DFT results

Mo$_3$Al in Pm$\bar{3}$n, Ca diffusing by the vacancy mechanism, Mo-site substitutional–vacancy pair, vacancy also on the Mo site; r2SCAN meta-GGA; Bader charge on Ca at the saddle point 1.05 e; magnetic moment of Ca at the transition state 0 μ_B; defect relaxation volume in the saddle-point configuration 8.5 Å3; closest Ca-Mo contact in the saddle-point configuration 2.57 Å; closest Ca-Al contact in the saddle-point configuration 2.79 Å